DFT results

With DFT (LDA), we obtain for BaAl4 (I4/mmm) (compare: mixture) a computed band gap in LDA of 0.00 eV.
With DFT (LDA), we obtain for Ac1 Al1 O3 (Pm-3m, #221) (compare: mixture) a computed band gap in LDA of 4.03 eV.